| Formula | Symmetry | System | Method | E_surf [J/m^2] |
|---|---|---|---|---|
| ordered In0.5Al0.5N | Pna21 | (0 1 0) face, 6.6 Å film | DFT (PBEsol) | 1.86 |